1. BaMn2(P2O7)2 [P-1], P 2p core level, reference: CoP, in space group 62: DFT-r2SCAN E_B referred to the valence-band maximum (VBM) 132.16 eV, shift in binding energy 2.66 eV, initial-state contribution to the core-level shift 0.12 eV, final-state contribution to the CLS 2.53 eV
2. wurtzite AlN [P63mc], N 1s core level: DFT-HSE06 E_B referred to the valence-band maximum (VBM) 393.85 eV
3. BiS2 [C2/m], S 2p core level, reference: 2H-TaS2, in space group 194: DFT-r2SCAN E_B referred to the valence-band maximum (VBM) 161.12 eV, shift in binding energy 0.31 eV, initial-state contribution to the core-level shift 0.22 eV, final-state contribution to the CLS 0.09 eV
4. Cu2SiS3 [Cmc21], Si 2p core level, reference: silicon, in space group 227: DFT-r2SCAN E_B referred to the valence-band maximum (VBM) 101.33 eV, shift in binding energy 2.54 eV, initial-state contribution to the core-level shift 2.32 eV, final-state contribution to the CLS 0.22 eV
5. CuGa3P2Se2 [P-4m2], Cu 2p core level, reference: copper, in space group 225: DFT-r2SCAN E_B referred to the valence-band maximum (VBM) 932.34 eV, shift in binding energy -0.36 eV, initial-state contribution to the core-level shift -1.41 eV, final-state contribution to the CLS 1.05 eV
6. perovskite LaLuO3, Lu 4d5/2 core level: DFT-HSE06 E_B referred to the valence-band maximum (VBM) 187.25 eV
7. sulvanite-type Cu3TaS4 [P-43m], Cu 2p core level, reference: copper, in space group 225: DFT-r2SCAN E_B referred to the valence-band maximum (VBM) 932.55 eV, shift in binding energy -0.15 eV, initial-state contribution to the core-level shift -1.05 eV, final-state contribution to the CLS 0.89 eV
8. ordered InAs0.875P0.125 [F-43m], As 3d5/2 core level: DFT-HSE06 E_B referred to the valence-band maximum (VBM) 39.75 eV
9. orthorhombic SiS2 [Ibam], Si 2p3/2 core level: DFT-HSE06 E_B referred to the valence-band maximum (VBM) 100.16 eV
10. Al3BN4 [Cm], N 1s core level: DFT-HSE06 E_B referred to the valence-band maximum (VBM) 394.26 eV
11. Bi12TiO20 [I23], O 1s core level: DFT-HSE06 E_B referred to the valence-band maximum (VBM) 526.77 eV
12. Sn3GeTe4 [R3m], Te 3d5/2 core level: DFT-HSE06 E_B referred to the valence-band maximum (VBM) 569.76 eV
13. Zn2Mo3O8 [P63mc], Zn 2p3/2 core level: r2SCAN+U E_B referred to the valence-band maximum (VBM) 1022.74 eV
14. MnInO3 [P63/mmc], In 3d core level, reference: indium, in space group 139: DFT-r2SCAN E_B referred to the valence-band maximum (VBM) 444.49 eV, shift in binding energy 0.59 eV, initial-state contribution to the core-level shift -0.86 eV, final-state contribution to the CLS 1.45 eV
15. 2H-BaNiO3, O 1s core level, reference: IrO2, in space group 136: DFT-r2SCAN E_B referred to the valence-band maximum (VBM) 528.09 eV, shift in binding energy -1.91 eV, initial-state contribution to the core-level shift -2.52 eV, final-state contribution to the CLS 0.61 eV
16. CsNaSnO3 [Cmcm], Sn 3d core level, reference: white tin, in space group 141: DFT-r2SCAN E_B referred to the valence-band maximum (VBM) 484.83 eV, shift in binding energy -0.07 eV, initial-state contribution to the core-level shift -2.06 eV, final-state contribution to the CLS 1.98 eV
17. rock-salt ScN, N 1s core level: DFT-HSE06 E_B referred to the valence-band maximum (VBM) 394.25 eV
18. patrónite (VS4), V 2p core level, reference: vanadium, in space group 229: DFT-r2SCAN E_B referred to the valence-band maximum (VBM) 513.23 eV, shift in binding energy 1.13 eV, initial-state contribution to the core-level shift 0.43 eV, final-state contribution to the CLS 0.70 eV
19. Sr3ZnIrO6 [C2/c], Sr 3d5/2 core level: DFT-HSE06 E_B referred to the valence-band maximum (VBM) 130.79 eV
20. YCuO3 [Pbcm], O 1s core level, reference: IrO2, in space group 136: DFT-r2SCAN E_B referred to the valence-band maximum (VBM) 527.81 eV, shift in binding energy -2.19 eV, initial-state contribution to the core-level shift -3.01 eV, final-state contribution to the CLS 0.82 eV
21. BaCu2O2 [I41/amd], Ba 3d core level, reference: barium, in space group 229: DFT-r2SCAN E_B referred to the valence-band maximum (VBM) 779.51 eV, shift in binding energy -0.99 eV, initial-state contribution to the core-level shift -2.46 eV, final-state contribution to the CLS 1.47 eV
22. Bi2(SeO3)2(SeO4) [C2/c], Se 3d5/2 core level: DFT-HSE06 E_B referred to the valence-band maximum (VBM) 55.83 eV
23. SrV3O7 [Pnma], Sr 3d5/2 core level: r2SCAN+U E_B referred to the valence-band maximum (VBM) 133.11 eV
24. beta-Zn2V2O7 [C2/m], O 1s core level: DFT-HSE06 E_B referred to the valence-band maximum (VBM) 526.78 eV
25. FeGa3 [P42/mnm], Ga 2p core level, reference: gallium, in space group 64: DFT-r2SCAN E_B referred to the valence-band maximum (VBM) 1116.06 eV, shift in binding energy -0.34 eV, initial-state contribution to the core-level shift -0.64 eV, final-state contribution to the CLS 0.30 eV
26. clinopyroxene ZnSiO3 [C2/c], O 1s core level: DFT-HSE06 E_B referred to the valence-band maximum (VBM) 527.47 eV
27. Ca6SnO8 [Fm-3m], Sn 3d core level, reference: white tin, in space group 141: DFT-r2SCAN E_B referred to the valence-band maximum (VBM) 483.84 eV, shift in binding energy -1.06 eV, initial-state contribution to the core-level shift -2.96 eV, final-state contribution to the CLS 1.90 eV
28. Ag3TaS4 [P-43m], Ag 3d5/2 core level: DFT-HSE06 E_B referred to the valence-band maximum (VBM) 365.50 eV
29. Li2SrGeS4 [I-42m], S 2p3/2 core level: DFT-HSE06 E_B referred to the valence-band maximum (VBM) 160.01 eV
30. cubic WO3, W 4f core level, reference: tungsten, in space group 229: DFT-r2SCAN E_B referred to the valence-band maximum (VBM) 33.27 eV, shift in binding energy 1.87 eV, initial-state contribution to the core-level shift 0.79 eV, final-state contribution to the CLS 1.09 eV
31. WMoS4 [Amm2], Mo 3d core level, reference: molybdenum, in space group 229: DFT-r2SCAN E_B referred to the valence-band maximum (VBM) 228.69 eV, shift in binding energy 0.79 eV, initial-state contribution to the core-level shift 0.49 eV, final-state contribution to the CLS 0.31 eV
32. ThNiSn [F-43m], Th 4f core level, reference: thorium, in space group 225: DFT-r2SCAN E_B referred to the valence-band maximum (VBM) 333.38 eV, shift in binding energy 0.28 eV, initial-state contribution to the core-level shift -0.37 eV, final-state contribution to the CLS 0.66 eV